At the PBEsol on rescaled r2SCAN geometries level, Cl trapped at a vacancy of Cu in CuAl2 in I4/mcm (Cl next to 4 Al and 2 Cu, one Al atom moved from its own site to a site of Cu) (remark: not checked against measurements) shows a binding energy of interstitial chlorine to the vacancy excluding ZPE (positive for attraction) of 0.63 eV and a Cl–vacancy binding energy (relative to interstitial Cl, positive for attraction, with r2SCAN ZPE correction) of 0.64 eV.
At the ωB97M-V/SMD//B3LYP-D4 level, the aqueous cleavage of the Si-O bond of SiH2(SiH3)-OH (a cluster model of silicon) by HF with H3O⁺ (1 M pre-complexed etchant, +3 explicit H2O, associative route) (remark: this method missed its lab check) shows a Gibbs free energy of activation ΔG‡ at 25 °C for the greatest climb from the reactants or any previously reached minimum of 45.8 kJ mol⁻¹ and a lg(k/s⁻¹) per bond from Eyring theory at 25 °C and c(preassociated etchant) = 1 mol/L of 4.8.
According to PW6B95-D3(BJ)//ωB97X-D3(BJ), the product complex of the gas-phase protolysis Mo(CH2CHCH2)Cp(CO)2 + HCl → MoCpCl(CO)2 + CH3CHCH2 (S = 0) (remark: not checked against measurements) has a H_rel (298 K, separated reactants as zero) of -76.6 kJ mol⁻¹.
According to HISS + transition-state theory with a kT/h prefactor, a dangling bond on Si back-bonded to one Ge, one O and one Si near the interface between SiO2 and Si0.5Ge0.5(001) strained to the Si lattice (0.7 Å into the Si0.5Ge0.5 from interface 2, total charge +1, reaction: among the atoms of Si-H + H on an anion, a step that breaks O-H and forms H-H) (remark: one path at one site in one model; a more direct path may be much lower; the H2 is bound to the site; the same calculation in HSE06 missed its lab check) has a lg(kf/s⁻¹), ZPE-corrected, at 125 °C of 10.8 and a lg(kf/s⁻¹), ZPE-corrected, at 400 °C of 11.9.
According to scalar-relativistic CCSD(T), the boron–chromium neutral-atom pair in isolation (lowest state found, head-on (180° c.m. scattering), c.m. energies) (remark: not checked against measurements) has a minimum internuclear distance at a collision energy of 1000 eV of 0.310 angstrom and a minimum internuclear distance at a collision energy of 3000 eV of 0.1877 angstrom.
According to HSE06 on r2SCAN geometries, GaAs (F-43m) with C on 3.12% of the As sites (6.9×10²⁰ cm⁻³) (periodic array of neutral dopants, at the undoped r2SCAN lattice, no spin-orbit coupling) (remark: not checked against measurements) has an E_VBM − EF (pristine host, rigid bands, equal hole concentration) of 0.228 eV and a N(EF) of the undoped host with rigid bands at the same hole concentration of 4.7e+21 per eV per cm³.
According to RPBE//rev-vdW-DF2, the reaction Mo(HCl)(NH)Cl4* → Mo(NH)Cl4* + HCl* on Mo/N-terminated β-Mo2N(001) has an ETS − EIS, with the adsorbed reactant as initial state of 0.63 eV.
At the r2SCAN-D4/SMD//B3LYP-D4 level, hydrolytic cleavage of the silicon–carbon bond of the low-k organosilicate model compound SiF3-CH3 by H3O⁺ in aqueous acid (1 M etchant, 2 more waters treated explicitly, associative channel) (remark: this method missed its lab check; probably too high, as the hydronium must stay beside the bond) shows a Gibbs free energy of activation ΔG‡ at 25 °C for the greatest climb from the reactants or any previously reached minimum of 167.8 kJ mol⁻¹ and a log10(k_Eyring/s⁻¹) per bond at 25 °C with 1 mol/L etchant of -16.6.
At the ωB97M-V//ωB97X-D3(BJ) level, the gas-phase dissociation ZrS2⁻ → ZrS + S⁻ (remark: not checked against measurements; a ground state's spin is unsure; spin-contaminated) shows a dissociation energy at 0 K of 5.05 eV.
At the HSE06 hybrid DFT level, interstitial carbon complexed with interstitial fluorine in Si (charge 0, spin 1/2, about Cs symmetry, nucleus: F with 1 Si at 1.66 Å, part of the defect, 2.7 Å from the atom with the most spin) (remark: sensitive to the k-mesh; rough, as it's sensitive to the k-mesh; in a test radical the isotropic part was over 25% off the all-electron value) shows a ¹⁹F principal hyperfine coupling constant (smallest in magnitude) of -5.18 MHz, a principal fluorine-19 hyperfine coupling of intermediate magnitude of -9.60 MHz, a largest-magnitude principal value of the ¹⁹F hyperfine tensor of -9.69 MHz and a core-electron contribution A1c to the ¹⁹F Fermi contact term of 2.33 MHz.
At the HSE06 on r2SCAN+rVV10 geometries level, monoclinic P21/c ZrO2 with 6.25% Y substitution on the cation sublattice and, on the O sublattice, 1.56% charge-compensating plus 3.12% uncompensated vacancies (stress-free, Zr30Y2O61 SQS supercell, one configuration) (remark: not checked against measurements) shows a highest occupied level relative to that of the polar Pca2_1 phase, aligned at the anions of -0.47 eV and a conduction-band-minimum shift from the polar Pca21 phase's value, anion-aligned of -0.21 eV.
According to ωB97X-D3(BJ), gaseous WH(O)Cl3 has a permanent electric dipole moment (μ) of 0.66 D.
According to rev-vdW-DF2//r2SCAN+rVV10, the reaction AlMe3 → C3H8Al* + H* (by C-H scission; AlMe3 = trimethylaluminium) at a full inhibitor layer of (dimethylamino)trimethylsilane (bound by SiMe3(NMe2) → SiC5H14N* + ½ H2; 1.9 per nm²) on clean (0001) facet of Ru (1.57 nm² supercell) (remark: not checked against measurements; from a constrained structure, not a true saddle; the inhibitors move aside, over an unknown barrier; the top may be a constrained point on the way into the layer) has a transition-state level, with the zero of energy at the separated reactants of 0.03 eV and a shift of the transition-state energy by the inhibitor, inhibited less uninhibited surface, each at its best site of 1.32 eV.
According to r2SCAN+rVV10, calcium-doped Hf0.5Zr0.5O2, antipolar orthorhombic phase (Pbca), 3.12% of cation sites doped, 1.56% of oxygen sites vacant as compensation (epitaxial constraint: polar phase (001), biaxial strain -3%, orientation of lowest energy for this phase, 1 SQS, Zr16Hf15CaO63) has an ECN(O) of 3.4 and a mean bond length at O sites of 2.131 angstrom.
At the RPBE//r2SCAN+rVV10 level, the reaction HfCp2Me2 → C12H15Hf* + H* (by C-H scission; HfCp2Me2 = bis(cyclopentadienyl)dimethylhafnium) on clean (111) facet of Pt (1.07 nm² supercell) (remark: not checked against measurements; its electronic state is in doubt) shows a reaction energy from the separated reactants to the adsorbed products of 0.61 eV.
According to r2SCAN+rVV10, the reaction Cl(surface) + 1/2 F2(g) → F(surface) + 1/2 Cl2(g) on Si0.5Ge0.5(100)-(2×1), with one Cl on each dimer atom, after replacing 3.3 Cl per nm² by F (1.23 nm² cell) (remark: this method missed its lab check on metals; one random arrangement of the alloy) has an avg. reaction energy, zero to current coverage of -2.02 eV.
At the LDA on r2SCAN+rVV10 geometries level, a freestanding (001)-oriented HfO2 thin film 6 cation layers thick, cut from the ferroelectric orthorhombic Pca2_1 phase (polar direction [001], 1×2 periodicity, adsorbed F⁻ (positive face) and F substituting for lattice O (negative face), each at 3 per 52 Å² cell) (remark: not checked against measurements; it may have no barrier to the lower form; only metastable) shows an electron potential energy in vacuum outside the positive polar surface minus that outside the negative one of -0.59 eV.
At the r2SCAN meta-GGA level, F interstitial at the c-screw threading dislocation of GaN in No. 186 (Burgers vector b = [0001], ξ ∥ [0001], most stable core structure found, defect spacing of 10.4 Å along the dislocation line) (remark: this method missed its lab check in Si; the core shifts or is rebuilt, so it depends on the defects' spacing) shows a binding energy to the dislocation (positive = attractive) for a mid-gap Fermi level, charge state +1 at the core and -1 in the bulk of 2.72 eV, a binding energy to the dislocation in charge state +1 (positive = attractive) of 4.86 eV, a binding energy to the dislocation in charge state 0 (positive = attractive) of 3.27 eV and a binding energy to the dislocation in charge state -1 (positive = attractive) of 1.77 eV.
According to r2SCAN-D4//ωB97X-D3(BJ), gaseous Co(MeCp)(CO) (name: carbonyl(methylcyclopentadienyl)cobalt) (remark: not checked against measurements; the double hybrid and the other functionals disagree) has an EA_vert of 0.60 eV.
According to r2SCAN+rVV10 on rescaled PBEsol geometries, the (3 2 -1) surface of Ta in Im-3m (unreconstructed, vicinal to (110)) (remark: not checked against measurements; run without spin, though a magnetic state lies lower) has a vacuum work function of 4.25 eV.
At the r2SCAN meta-GGA level, boron substituting for gallium complexed with interstitial hydrogen in GaAs (charge 0, C3v symmetry, local vibrational mode: the highest of 4, mainly a stretch of B-H) shows a deuterium isotopic shift Δν in the harmonic approximation (D substituted for the defect H) of -540.4 cm^-1, a H/D wavenumber ratio in the harmonic approximation on deuteration of the defect of 1.362 and a ¹¹B→¹⁰B isotope shift of the harmonic frequency for the defect's B atom of 7.5 cm^-1.
At the harmonic transition-state theory on RPBE//rev-vdW-DF2 level, the surface dissociation step AlH(CH3)F* + * → AlH(CH3)* + F* on Al/Ir-terminated IrAl(110) (remark: a bond is so stretched that an adsorbate may be little more than its pieces; the saddle has no imaginary mode on a rigid slab) shows a log10 k_fwd (s⁻¹) at 200 °C of 1.1, a log10 k_fwd (s⁻¹) at 300 °C of 3.2, a log10 k_fwd (s⁻¹) at 400 °C of 4.7 and a base-10 logarithm of the per-site reverse rate constant in s⁻¹ at 300 °C and unit coverages of 9.3.
According to rev-vdW-DF2//r2SCAN+rVV10, the reaction [S]* + AlMe3 → Me* + [S]AlMe2* (AlMe3 = trimethylaluminium) at a full inhibitor layer of butanethiol (bound by BuSH → C4H9* + S* + ½ H2; 2.7 per nm²) on clean (110) facet of W (1.48 nm² supercell) (remark: not checked against measurements) has a transition-state level, with the zero of energy at the separated reactants of 0.29 eV, a barrier height measured from the adsorbed state of 1.13 eV, a reaction energy from the separated reactants to the adsorbed products of 0.23 eV and an overall energy change of reaction from isolated reactants to isolated products of 3.89 eV.
According to r2SCAN on r2SCAN+rVV10 geometries, a C atom (bonded to H, 2 C and Zr; one of 10 alike) of gaseous bis(cyclopentadienyl)dimethylzirconium (ZrCp2Me2) (isolated molecule) has a Bader effective charge of carbon in the ground state of -0.24 e, a C Bader charge (core-hole state, incl. hole charge) of -1.29 e and a spread of initial-state C 1s binding-energy shifts over like sites (maximum minus minimum) of 0.09 eV.
At the HSE06+rVV10 on r2SCAN+rVV10 geometries level, single Sn atom on Se-deficient freestanding monolayer 1H-WSe2, two neighbouring Se atoms removed from the top surface (remark: not checked against measurements) shows a through-sheet diffusion barrier from above, starting at the landing site of 5.33 eV and a bottom-to-top penetration barrier (Eb) from the as-landed adsorbed state of 3.00 eV.
At the PBE0-D3(BJ)//ωB97X-D3(BJ) level, the gas-phase dissociation FeCp(SiH3)(CO)2 → FeCp(CO)2 + SiH3 (remark: not checked against measurements; the double hybrid and the other functionals disagree) shows a BDE(0 K) of 2.40 eV.
At the RPBE//rev-vdW-DF2 level, the dissociation of adsorbed CH2C(O)N into adsorbed CH2CN and O on Cu(111) (remark: not checked against measurements) shows an energy of reaction with all species adsorbed separately of 0.00 eV.
According to ωB97M-V//ωB97X-D3(BJ), MoCl2⁺ formation via neutral loss of OH from MoCl2(OH)⁺ in the gas phase (remark: not checked against measurements) has a dissociation energy at 0 K of 4.43 eV.
At the DD-RSH-CAM level, interstitial molybdenum in ordered PbZr0.5Ti0.5O3 in No. 160 (remark: a lower state may be missing; less sure for a partly filled d or f shell; this method missed its lab check) shows a (0/+1) charge transition level above the VBM of 3.52 eV and a (0/+1) charge transition level below the CBM of 0.87 eV.
At the RPBE level, a Ga DB (As_2O back-bonded) near Al2O3/In0.5Ga0.5As(001) with cation termination (0.5 Å into the In0.5Ga0.5As from interface 2, the lower cation-terminated (001) face of In0.5Ga0.5As against Al2O3, total charge 0, reaction: Ga-H + H′2 → Ga-H′ + HH′) (remark: one path at one site in one model; not checked against measurements) shows an activation energy of the reverse reaction of 0.63 eV.
At the r2SCAN meta-GGA level, an O atom (bonded to 2 In and 2 Zn; 2.83 Å from the defect) at an O vacancy holding one H (charge +1; as H on metal; the missing O was bonded to 1 In, 1 Ga and 1 Zn; nearest metals Zn at 1.8 Å, In at 2.2 Å, Ga at 2.7 Å, Zn at 3.3 Å and Zn at 3.7 Å) in amorphous multicomponent oxide with In, Ga and Zn cations in a mole ratio of 1:3:2 (remark: such values missed their lab check; a learned potential made the glass) shows a ¹⁷O quadrupole coupling constant (C_Q) of 3.14 MHz and a η (EFG) of 0.27.
At the r2SCAN+rVV10 level, one Au atom on free-standing graphene with a six-atom hole (one ring) whose 6 rim atoms are replaced by N (remark: not checked against measurements; the atom falls into the opening, which then holds it; leaving the opening costs more) shows an Eb for penetration through the sheet, from the landing site of 0.00 eV.